Calculated properties

| crystal | symmetry | case | functional | result |
|---|---|---|---|---|
| GaZnAu₂Sr | I-4m2 | neutral native Sr interstitial, 25-atom supercell | r²SCAN | DOS within ~0.4 eV of EF 0.371 states/eV per atom |
| Mn₇Nb₆ | R-3m | (10-11) face, slab thickness = 4.1 Å | PBEsol | average distance from each atom to its closest neighbor 2.302 Å; extent of the slab's atomic coordinates along the surface normal 3.382 Å; separation of the closest pair of atoms 2.092 Å |
| SnCu₂Te₃ | Cm | Re atom occupying a Sn lattice site, 1-in-5 replacement | vdW-DF2 | DOS within ~0.4 eV of EF 0.263 states/eV per atom |
| YAu2In | - | (110) film, about 7 Å thick, with Ag for the outermost Au | HSE06 | calculated band gap 0.00 eV |
| CuRhIrBa | R3m | - | PBEsol | volume per atom 22.0 Å³ per atom |
| Pt₂CoGe₄ | C2/m | (1 1 0) face, slab thickness = 9.5 Å | PBEsol | work function Φ 4.66 eV |
| SnCdAsSb | I2₁2₁2₁ | - | PET-MAD-S 1.6 (machine-learned potential) | shear modulus (VRH average) 20.16 GPa; E_VRH 52.90 GPa; Voigt-Reuss-Hill Poisson ratio ν_VRH 0.312; vL (polycrystal) 3.615 km s⁻¹; aggregate shear-wave velocity VS 1.891 km s⁻¹; Debye characteristic temperature from elastic data 199.4 K |
| Nb2Sn3Pb | Fdd2 | - | PET-MAD-S 1.6 (machine-learned potential) | E_f -0.05 eV/atom |